{"formula": "Pd2Co3Pt2Ni", "sg": "#119", "case": "biaxial ε_∥ = +1.5%, (100) plane", "xc": "DFT (r2SCAN)", "spin polarisation near the Fermi level [%]": -64.63, "largest spin moment on one atom [μB]": 2.233, "mean in-plane stress, positive in tension [GPa]": 1.289}
{"formula": "Np2Se5", "sg": "#137", "xc": "DFT (PBEsol)", "remark": "doubtful: the k-mesh, or the interpolation on it, may be too coarse", "net moment [μB/atom]": 0.90}
{"formula": "NbCo4Ag5", "sg": "#123", "xc": "DFT-LDA", "calculated band gap [eV]": 0.00}
{"formula": "BaSr2Hg4", "sg": "#71", "xc": "PET-OMat-S (machine-learned potential)", "shear modulus (Hill average) [GPa]": 8.25, "Young's modulus (Hill average) [GPa]": 22.23, "Poisson's ratio (Hill average)": 0.347, "longitudinal speed of sound in a polycrystal [km/s]": 2.146, "transverse speed of sound in a polycrystal [km/s]": 1.040, "elastic Debye temperature [K]": 106.7}
{"formula": "Ag4In3", "sg": "I4/mmm", "case": "at 10 GPa", "xc": "DFT (r2SCAN)", "volume [Å³/atom]": 18.1}
{"formula": "Sr2ZnO2Cl2", "sg": "#12", "xc": "DFT-LDA", "mean electron mass [m_e]": 0.40}
{"formula": "B5Al3PSb7", "sg": "#25", "case": "[100] axis strained uniaxially by -1.6%", "xc": "hybrid DFT (HSE06)", "density of states within about 0.4 eV of the Fermi level [states/eV per atom]": 0.034}
{"formula": "FeCo8", "sg": "#139", "case": "[100] axis strained uniaxially by +1%", "xc": "DFT (PBEsol)", "calculated band gap [eV]": 0.00}
{"formula": "Li3PO4", "sg": "#121", "xc": "hybrid DFT (HSE06)", "calculated smallest direct gap [eV]": 8.671, "experimental value": "Li3PO4 (γ, Pnma): band gap 8.0 eV (single crystal)"}
{"formula": "La2PbTiO6", "sg": "#146", "xc": "DFT (PBEsol)", "mean electron mass [m_e]": 3.99}
{"formula": "TaCu", "sg": "#221", "xc": "DFT (PBEsol)", "energy of formation [eV/atom]": 0.19}
{"formula": "Cs3RbOI2", "sg": "#71", "case": "using the Cs3RbOBr2 cell parameters", "xc": "DSH", "calculated smallest direct gap [eV]": 3.784}
{"formula": "ordered TaW0.25Mo0.75", "sg": "#69", "xc": "DFT (r2SCAN)", "energy of formation [eV/atom]": -0.17}
{"formula": "WO2", "sg": "R3m", "xc": "r2SCAN+D3(BJ)", "lattice constant a [Å]": 2.821, "lattice constant c [Å]": 14.93, "density [g/cm³]": 10.45, "mean distance to the nearest neighbour [Å]": 2.041, "shortest distance from W to another atom [Å]": 2.041, "experimental value": "WO2 (P21/c): density 10.8 g/cm³"}
{"formula": "Cu2AuAl", "sg": "P4/mmm", "xc": "DFT (PBEsol)", "density of states within about 0.2 eV of the Fermi level [states/eV per atom]": 0.320, "mean Fermi velocity [10⁵ m/s]": 9.307, "elastic constant C11 [GPa]": 143.4, "elastic constant C12 [GPa]": 150.9, "elastic constant C13 [GPa]": 147.7, "elastic constant C33 [GPa]": 200.1}
{"formula": "ZrScTi2Ni8In4", "sg": "#139", "xc": "DFT (r2SCAN)", "volume [Å³/atom]": 14.7}
{"formula": "Pt4Ag3Sn", "sg": "#139", "case": "biaxial ε_∥ = +2.4%, (110) plane", "xc": "r2SCAN+rVV10", "energy relative to the unstrained cell [meV/atom]": 14.20, "mean in-plane stress, positive in tension [GPa]": 5.667}
{"formula": "Hf3Ta3Si4", "sg": "#38", "xc": "PET-OMat-S (machine-learned potential)", "volume [Å³/atom]": 16.9}
{"formula": "ordered HfRuSi0.5Ge1.5", "sg": "#38", "xc": "hybrid DFT (HSE06)", "calculated band gap [eV]": 0.00}
{"formula": "CoNi12Ag3", "sg": "#123", "xc": "DFT (r2SCAN)", "bulk modulus [GPa]": 185}
{"formula": "CrPd3", "sg": "#139", "case": "biaxial ε_∥ = -1.6%, (001) plane", "xc": "rMS-RPBEl", "remark": "doubtful", "volume [Å³/atom]": 14.5}
{"formula": "CsCdCoH6", "sg": "#149", "case": "pressurized to 6 GPa", "xc": "hybrid DFT (HSE06)", "calculated smallest direct gap [eV]": 4.227, "hole mass (harmonic mean over directions) [m_e]": 0.673}
{"formula": "Cs2TlRhCl6", "sg": "#225", "xc": "revM06", "volume [Å³/atom]": 30.8}
{"formula": "TiNi4", "sg": "#166", "xc": "BEEF-vdW", "energy of formation [eV/atom]": -0.01}